Computed values

Formula & Symmetry & Method & Result & expt. \\
\hline
Cs2IrTe3O12 & C2/m & DFT (r2SCAN) & spontaneous magnetization 0.044 T & - \\
TbScGe$_{2}$O$_{7}$ & C2, No. 5 & DFT (r2SCAN) & electron density-of-states effective mass 0.48 m0; N$_{C}$ (300 K) 8.3e+18 cm^-3; energy offset of the second conduction band from the first 0.88 eV; hole effective mass m$_{h}$* 2.5 m0; hole DOS effective mass 4.1 m0; effective density of states in the valence band at room temperature 2.1e+20 cm^-3 & - \\
Y-Pd-Pt compound Y$_{2}$Pd$_{5}$Pt & Pbam, No. 55 & DFT (r2SCAN) & average volume per atom 17.2 Å^3/atom & - \\
CaLaON & P4/mmm, No. 123 & DFT (r2SCAN) & stiffness coefficient c$_{11}$ 213 GPa; stiffness coefficient c$_{12}$ 74.1 GPa; stiffness coefficient c$_{13}$ 71.2 GPa; stiffness coefficient c$_{33}$ 234 GPa; stiffness coefficient c$_{44}$ 75.3 GPa; stiffness coefficient c$_{66}$ 63.5 GPa & - \\
BiTaO4 & Cm & r²SCAN shifted to the HSE06 gap & refractive index at 589 nm at 21° to the c axis 2.18; index of refraction along b at a wavelength of 589 nm 2.19; refractive index at 589 nm in a direction 25° from the a axis 2.23 & - \\
Ca$_{2}$PtSi$_{3}$ (calcium platinum silicide) & Fmmm, No. 69 & DFT (r2SCAN) & occupation n_5d per Pt atom 9.2; normalized first moment of the occupied Pt 5d projected density of states about E$_{F}$ -3.58 eV; occupation n_3p per Si atom 3.3; normalized first moment of the occupied Si 3p projected density of states about E$_{F}$ -3.06 eV & - \\
MnTiO$_{4}$ (manganese titanium oxide) & P2/c, No. 13 & r²SCAN+U & rate of change of the band gap with pressure 13.8 meV/GPa; calculated V(dE_g/dV) -3.13 eV; calculated volume deformation potential of the minimum direct band gap -3.09 eV; d ln μ/d ln V of the magnetic moment μ 0.51; bulk modulus under hydrostatic loading 227 GPa & - \\
Bi$_{2}$Te$_{2}$Se & P2$_{1}$/m, No. 11 & r²SCAN+rVV10 & calculated smallest same-k valence-to-conduction gap with SOC 0.35 eV & Bi2Te2Se (R-3m): band gap 0.3 eV (n-type) \\